Compound; Space group; System; Theory; Calculated band gap [eV]
Zn4S2TeSe; P222_1; 2/2 SL; DFT (PBEsol); 1.41
MoWBC2; Imm2; 3/3 SL; DFT (r2SCAN); 0.00